DFT results

amorphous InGaZnO4 with a surface OH concentration of 6.9 per nm², reaction O-H* + O-SiH2(NHtBu)* → (O)2SiH2* + tBuNH2 (later ligand exchange; following O-H* + SiH2(NHtBu)2 → O-SiH2(NHtBu)* + tBuNH2; the grafted Si is bonded to one O of the surface), 1.16 nm² cell by ωB97M-V//r²SCAN+rVV10 (remark: not checked against measurements; may be largely strain; one patch of a glass that a learned potential made) -> reaction energy (to the adsorbed products, before desorption) 0.56 eV